MoF₅/SiHCl₃/H₂ thermal ALD of Mo₅Si₃ (dosed in that order) on Si-terminated Mo₅Si₃(110) (doses: 10 Pa for 2 s then 100 Pa for 10 s then 100 Pa for 10 s, with 5 s purges) was studied in a mean-field microkinetic model on optB88-vdW//rev-vdW-DF2 (worse than guessing on published processes) (remark: this model missed its lab check; growth from the precursor alone may be false; saturation is unsure, as dense layers rebuild the surface; self-limited growth, off the film's composition, with solid MoCl2 favoured; the outcome rests on a by-product's vapour pressure, which is very unsure), where its net Mo GPC at 200 °C equals 0.33 atoms/nm² and its net Si GPC at 200 °C equals 0.00 atoms/nm².